r2SCAN with HSE06 band edges predicts that largely disordered LuMo on amorphous HfO2 (remark: a learned potential made the glass; doubtful) has a Schottky barrier height for holes of 4.48 eV.

r2SCAN+rVV10 gives TiAl(101) on ZnO(11−20) (wurtzite structure) (remark: this method failed its lab check) a work of separation W<sub>sep</sub> of 2.28 J m⁻², a work of adhesion (capped at twice the metal surface energy) of 2.28 J m⁻² and a wetting angle θ of 84 °.

r2SCAN meta-GGA predicts that a largely disordered PbSc/Al<sub>2</sub>O<sub>3</sub> gate stack, with 4.5 interfacial O atoms per nm² (remark: a learned potential made the glass) has a Φ<sub>m</sub>,vac (separated metal slab) of 3.830 eV.

r2SCAN meta-GGA gives Ge on (001)-oriented Si<sub>0.25</sub>Ge<sub>0.75</sub> with Sn occupying Ge or Si lattice sites at the interface (1.59 x 10^14 cm^-2) (remark: the alloy is an ordered stand-in) an E<sub>seg</sub> (relative to bulk Si<sub>0.25</sub>Ge<sub>0.75</sub>) of -0.02 eV, a segregation energy from bulk Ge of -0.01 eV, an energy of transfer from bulk Si<sub>0.25</sub>Ge<sub>0.75</sub> to bulk germanium of -0.01 eV and a band offset shift (Ge − Si<sub>0.25</sub>Ge<sub>0.75</sub>) of 0.00 eV.

dielectric-dependent PBE0 predicts that amorphous Dy0.9Al0.1O1.5 on GaN (remark: a learned potential made the glass; 4f levels left out) has a calculated insulator band gap of 5.595 eV.

r2SCAN meta-GGA gives a Mo<sub>3</sub>Ag/Al<sub>2</sub>O<sub>3</sub> gate stack (remark: a learned potential made the glass; this method failed a lab check: effective work function on HfO₂) a Φ<sub>m</sub>,eff of 3.988 eV.

HSE06 with spin–orbit coupling predicts that the Zn0.5625Mg0.4375S0.3125Se0.6875–AlSb0.3125P0.6875 heterointerface on a (110) AlSb0.3125P0.6875 substrate (remark: this method failed a lab check: barrier for electrons) has a conduction band lineup (AlSb0.3125P0.6875 measured from Zn0.5625Mg0.4375S0.3125Se0.6875) of -0.127 eV.

HSE06 with spin–orbit coupling gives the InSb<sub>0.375</sub>As<sub>0.625</sub>–GaSb heterointerface on a (001) GaSb substrate (remark: a layer has next to no gap) a conduction band lineup (GaSb measured from InSb0.375As0.625) of 0.735 eV, a valence band lineup (InSb0.375As0.625 measured from GaSb) of -0.167 eV, a calculated E<sub>g</sub>(InSb0.375As0.625) of 0.022 eV and a calculated E<sub>g</sub>(GaSb) of 0.589 eV.

r2SCAN+rVV10 with HSE06 band edges predicts that NiAl (110)/HfO<sub>2</sub> (110) (polar orthorhombic hafnia type) has a Schottky barrier height for electrons of 2.29 eV.

r2SCAN meta-GGA gives a largely disordered Be<sub>3</sub>Nb/HfO<sub>2</sub> gate stack, with 2 interfacial O atoms per nm² (remark: a learned potential made the glass) a Φ<sub>m</sub>,vac (separated metal slab) of 4.185 eV and a W<sub>sep</sub> (unrelaxed) of 3.196 J m⁻².

r2SCAN meta-GGA gives germanium impurity on the Si site at a graded Si(111)/SiO<sub>2</sub> interface (0.49 x 10^14 cm^-2) (remark: an idealized interface; this method failed its lab check) a segregation energy from bulk Si of -0.04 eV and an upward shift of the SiO<sub>2</sub> band edges relative to silicon caused by the dopant of -0.01 eV.

r2SCAN+rVV10 gives the zinc-blende BN (110)/WN (0001) interface (remark: this method missed its lab check) an out-of-plane optical permittivity ε<sub>∞</sub>,⊥ of the film of 4.47.

r2SCAN with HSE06 band edges predicts that the ScIn<sub>3</sub>/ZnTe (001) metal-semiconductor junction (remark: this method failed its lab check) has a Schottky barrier height for electrons of 0.66 eV and a Schottky barrier height for holes of 1.30 eV.

r2SCAN meta-GGA gives a Co<sub>3</sub>Mn/ZrO<sub>2</sub> gate stack (remark: a learned potential made the glass) a Φ<sub>m</sub>,vac (separated metal slab) of 4.202 eV and a W<sub>sep</sub> (unrelaxed) of 2.153 J m⁻².

r2SCAN+rVV10 with HSE06 band edges predicts that the IrO<sub>2</sub> (110)/ML ZrS<sub>2</sub> contact (remark: this method failed a lab check: a barrier's change between two contacts, against spectra) has a Schottky barrier height for electrons of 0.853 eV and a Schottky barrier height for holes of 1.133 eV.

r2SCAN+rVV10 with HSE06 band edges gives I-42m Ag2BaGeS4(100) on R-3m TlSbTe2(0001) a valence band lineup (Ag<sub>2</sub>BaGeS<sub>4</sub> measured from TlSbTe<sub>2</sub>) of -1.11 eV.